DFT results

1. GST124, 2D sheet, uniaxial strain of +1% parallel to the shortest primitive vector: revPBE+SOC theoretical band gap E_g 0.5 eV